Calculated properties

gas-phase reaction Hf(N(CH3)2)4 + Si2H6 → HfH(N(CH3)2)3 + CH3N(CH3)SiH2SiH3 | ωB97X-D3(BJ) | first reactant's reacting Hf–N bond length: 2.05 angstrom | MBO(Hf–N) for the reacting bond in the first reactant: 1.04 | Hirshfeld partial charge on the Hf atom of the first reactant: 0.70 e | d(Si–H) of the reacting bond in the second reactant: 1.49 angstrom | Mayer bond order in reactant 2 of the Si–H bond involved in the reaction: 0.95 | Si Hirshfeld charge (reaction site, second reactant): 0.2 e
intermediate of the gas-phase ligand exchange Hf(N(CH3)2)4 + AlCl3 → Hf(N(CH3)2)3Cl + Al(N(CH3)2)Cl2, singlet state, old and new bonds both present | ωB97X-D3(BJ) | Hf–N distance (bond broken in the reaction): 2.27 angstrom | Hf-N Mayer bond order (bond broken by the reaction): 0.53 | Al–Cl distance (bond broken in the reaction): 2.18 angstrom | Al-Cl Mayer bond order (bond broken by the reaction): 0.87 | Hf–Cl distance (bond formed in the reaction): 2.78 angstrom | Hf-Cl Mayer bond order (bond formed by the reaction): 0.36
product complex of the gas-phase protolysis Hf(N(CH3)2)4 + (CH3)2NNH2 → Hf(CH3N(CH3)NH)(N(CH3)2)3 + HN(CH3)2, calculated as a singlet | ωB97X-D3(BJ) | Hf–N distance (bond broken in the reaction): 2.51 angstrom | Hf-N Mayer bond order (bond broken by the reaction): 0.29 | H–N distance (bond broken in the reaction): 3.15 angstrom | H-N Mayer bond order (bond broken by the reaction): 0.00 | Hf–N distance (bond formed in the reaction): 2.09 angstrom | Hf-N Mayer bond order (bond formed by the reaction): 1.12
gas-phase ligand exchange Hf(N(CH3)2)3Cp + Zn(C2H5)2 → Hf(N(CH3)2)2(C2H5)Cp + Zn(N(CH3)2)(C2H5) | ωB97X-D3(BJ) | first reactant's reacting Hf–N bond length: 2.05 angstrom | MBO(Hf–N) for the reacting bond in the first reactant: 1.04 | Hirshfeld partial charge on the Hf atom of the first reactant: 0.63 e | d(Zn–C) of the reacting bond in the second reactant: 1.96 angstrom | Mayer bond order in reactant 2 of the Zn–C bond involved in the reaction: 0.97 | zinc partial charge in reactant 2 (Hirshfeld scheme): 0.48 e